DFT results

Compound	Symmetry	System	Method	Remark	Result
Zr5Si4	R-3m	+1.5% biaxial strain in the (0001) plane	GGA-PBEsol	-	density of states within about 0.2 eV of the Fermi level 0.378 states/eV per atom; mean in-plane stress, positive in tension 1.112 GPa
RhPdO2	R-3m	-	WC	-	density of states within about 0.2 eV of the Fermi level 0.188 states/eV per atom; mean Fermi velocity 4.734 10⁵ m/s
LiMoZr$_{2}$	No. 123	-	WC	-	density of states within about 0.2 eV of the Fermi level 1.166 states/eV per atom; mean Fermi velocity 2.738 10⁵ m/s
CuMoNi$_{2}$	No. 123	-	DFT-LDA	-	density of states within about 0.2 eV of the Fermi level 0.735 states/eV per atom; mean Fermi velocity 3.688 10⁵ m/s
OSc$_{2}$Ti	No. 194	keeping the Sc$_{2}$ZrO lattice	WC	-	density of states within about 0.2 eV of the Fermi level 1.042 states/eV per atom
CdCo$_{2}$Nd	No. 51	-	r²SCAN	4f moments left out	density of states within about 0.2 eV of the Fermi level 0.542 states/eV per atom; spin polarisation near the Fermi level -10.69 %; largest spin moment on one atom 1.838 μB
MgZn$_{5}$	No. 189	-	GGA-PBEsol	-	density of states within about 0.2 eV of the Fermi level 0.292 states/eV per atom
In$_{2}$MgZn	No. 166	-	AM05	doubtful: the k-mesh, or the interpolation on it, may be too coarse	density of states within about 0.2 eV of the Fermi level 0.318 states/eV per atom
AsGa$_{5}$N$_{3}$P	No. 160	-	rMS-RPBEl	doubtful	density of states within about 0.2 eV of the Fermi level 0.041 states/eV per atom
Mn2S3	R-3c	-	r²SCAN	-	density of states within about 0.2 eV of the Fermi level 0.472 states/eV per atom; largest spin moment on one atom 2.937 μB
AlMn$_{5}$Pb$_{2}$	No. 139	-	vdW-DF-cx	-	density of states within about 0.2 eV of the Fermi level 0.942 states/eV per atom; spin polarisation near the Fermi level -26.19 %; largest spin moment on one atom 2.819 μB
InNi$_{2}$Pd	No. 123	under biaxial strain of +2% in the (001) plane, other dimensions fixed	GGA-PBEsol	-	density of states within about 0.2 eV of the Fermi level 1.040 states/eV per atom; mean Fermi velocity 2.400 10⁵ m/s; spin polarisation near the Fermi level -45.73 %; largest spin moment on one atom 0.288 μB; energy relative to the unstrained cell 11.92 meV/atom; mean in-plane stress, positive in tension 6.787 GPa
BaPb$_{5}$	No. 191	-	rev-vdW-DF2	-	density of states within about 0.2 eV of the Fermi level 0.491 states/eV per atom
NpRh2Ge2	I4/mmm	+1.5% biaxial strain in the (110) plane	r²SCAN	-	density of states within about 0.2 eV of the Fermi level 0.542 states/eV per atom; spin polarisation near the Fermi level 20.81 %; largest spin moment on one atom 3.927 μB
Ag7Cu3	C2/m	at 8 GPa	HSE	-	density of states within about 0.2 eV of the Fermi level 0.222 states/eV per atom
monoclinic niobium ditelluride	No. 12	-	MS-B86bl	-	density of states within about 0.2 eV of the Fermi level 0.401 states/eV per atom